Crystal  Space group  Case  Functional  Remark  Result
alpha-Al2O3  R-3c  C on O's site next to a vacancy of O, net spin 0 μB at charge +2 and 1 μB at charge +1, in a metastable form at charge +1  DD-r2SCAN  it has rearranged away from the named sites; a lower electronic state was found; the carrier changes its orbital on the way; other motions may carry the capture; such barriers missed their lab check, and real ones can be far lower  Marcus barrier height for hole trapping at the defect with charge +1 0.16 eV
m-hafnium oxide  -  oxygen-site nitrogen next to oxygen-site nitrogen (N$_{O}$–N$_{O}$), on the O site with 3 Hf neighbours at a mean 2.08 Å and the O site with 3 Hf neighbours at a mean 2.08 Å, net spin 1 μB at charge +3 and 2 μB at charge +2, in a metastable form at charge +3  r2SCAN  it has rearranged away from the named sites; the spin is unsure; the host also self-traps holes; such barriers missed their lab check, and real ones can be far lower  Marcus barrier height for hole trapping at the defect with charge +2 0.00 eV
wurtzite zinc oxide  P6$_3$mc, #186  oxygen-site phosphorus (P$_{O}$), net spin 1 μB at charge +4 and 0 μB at charge +3  HSE06  it has rearranged away from the named sites; one charge is never the lowest (negative U); the same atoms are lower as another defect; an unsure charge correction; one vibration describes it poorly; such barriers missed their lab check, and real ones can be far lower  Marcus barrier for electron capture in charge state +4 0.09 eV; hole capture barrier E$_b$ (classical, CCD, initial charge state q = +3) 0.02 eV; Marcus barrier height for hole trapping at the defect with charge +3 0.01 eV
4H-silicon carbide  -  carbon-site oxygen next to interstitial hydrogen (O$_{C}$–H$_{i}$), on the quasi-cubic site of C, net spin 1 μB at charge 0 and 0 μB at charge -1, in a metastable form at charge 0  HSE06  one vibration describes it poorly; from an extrapolated curve; such barriers missed their lab check, and real ones can be far lower  Marcus barrier for electron capture in charge state 0 0.17 eV; Marcus barrier height for hole trapping at the defect with charge -1 0.69 eV